r2SCAN meta-GGA predicts that In$_4$GaP$_4$As (No. 119) (at 0.5 GPa) has a volume of 24.9 Å³/atom.
PET-OMat-S (machine-learned potential) gives the lanthanum zinc oxide La$_2$ZnO$_2$ (No. 139) a bulk modulus of 48 GPa.
DFT (PBEsol) predicts that the rhodium aluminum sulfide RhAl$_3$S$_6$ (No. 148) (+1.6% uniaxial strain along [0001]) has a lowest optical phonon at the zone centre (negative if imaginary) of 143.6 cm⁻¹.
DFT (PBEsol) gives the scandium hafnium nitride ScHfN$_2$ (No. 166) a lowest optical phonon at the zone centre (negative if imaginary) of 186.6 cm⁻¹, a resistivity from phonons at 300 K (in the basal plane) of 9.790 μΩ cm, a resistivity from phonons at 300 K (along c) of 9.852 μΩ cm, an electron-phonon coupling constant λ of 0.405 and an electrons' mean free path at 300 K of 10.73 nm.
DFT (PBEsol) predicts that Ca$_2$Pd$_2$Sn intermetallic (No. 71) has a volume of 22.3 Å³/atom.
DFT (PBEsol) gives NaSrAt$_3$ (No. 194) (at 3 GPa) a calculated smallest direct gap of 1.356 eV.
r²SCAN+D3(BJ) gives Bi$_3$SbP$_4$S$_4$ (No. 1) a hole mass (harmonic mean over directions) of 0.363 m_e and a highest zone-centre vibration of the computed cell of 464.7 cm⁻¹.
DFT (PBEsol) predicts that Zr4SiC2Sb (P-6m2) has a formation energy of -0.87 eV/atom.
r2SCAN meta-GGA predicts that the bismuth gold telluride BiAuTe$_2$ (No. 166) has a lowest optical phonon at the zone centre (negative if imaginary) of 26.51 cm⁻¹.
DFT (PBEsol) gives LaMg$_2$Ag$_4$ intermetallic (No. 139) (remark: without LO-TO splitting) a highest zone-center phonon frequency of 363 cm-1.
DFT (PBEsol) gives LuScGe$_2$O$_7$ (No. 5) a bulk modulus of 138 GPa.
r2SCAN meta-GGA predicts that the lithium copper scandium selenide LiCuSc$_2$Se$_4$ (No. 121) (+1.8% shear strain between [100] and [001]) has a lowest optical phonon at the zone centre (negative if imaginary) of 60.19 cm⁻¹, a mean electronic relative permittivity of 6.233 and a long-wavelength refractive index (mean over directions) of 2.497.
HSE12s predicts that YV2Al4 (I4/mmm) has a density of states within about 0.2 eV of the Fermi level of 0.412 states/eV per atom.
PET-OMAD-S (machine-learned potential) predicts that CaMgScAg3 (I4/mmm) has a bulk modulus of 56 GPa.
HSE06 hybrid DFT predicts that 3R-silver gallate (+4.5% shear strain between [11-20] and [0001]) has a calculated band gap of 2.02 eV. When unstrained AgGaO2 (α, delafossite, R-3m) is measured, the band gap is 2.38 eV.
r2SCAN meta-GGA predicts that WAl5 (R32) has a lattice constant a of 4.893 Å, a lattice constant c of 13.13 Å, a density of 5.835 g/cm³ and a mean distance to the nearest neighbour of 2.712 Å. Experiment gives WAl5 (δ, hexagonal, P63) a density of 5.71 g/cm³ (X-ray).
WC gives NaAlSi (P4/nmm) a density of states within about 0.2 eV of the Fermi level of 0.157 states/eV per atom.
HSE06 hybrid DFT predicts that Pb$_5$Se$_4$Te (No. 12) has a calculated band gap of 0.86 eV.
PET-OMat-S (machine-learned potential) predicts that ZnSm$_2$Y intermetallic (No. 99) has a volume of 28.6 Å³/atom.
HSE06 hybrid DFT predicts that SnSiC (Cm) (remark: without LO-TO splitting) has a highest zone-center phonon frequency of 1015 cm-1.
HSE06 hybrid DFT gives the rubidium copper gold carbide Rb$_2$CuAuC$_4$ (No. 47) (at 1.5 GPa) a volume of 24.6 Å³/atom.
DFT (PBEsol) gives the strontium platinum oxide Sr$_2$PtO$_4$ (No. 65) a bulk modulus of 98 GPa.
r2SCAN meta-GGA predicts that the strontium magnesium arsenide SrMg$_2$As$_2$ (No. 164) has a density of 3.800 g/cm³, a mean distance to the nearest neighbour of 2.779 Å, a lattice constant a of 4.411 Å, a lattice constant c of 7.420 Å and a mean distance from the As site to its 4 nearest neighbours of 2.680 Å.
r2SCAN meta-GGA gives ScZrNi$_4$Ga$_2$ intermetallic (No. 187) (on the lattice of LaZrNi4Ga2) a phonon-limited resistivity at 300 K of 33.9 μΩ cm.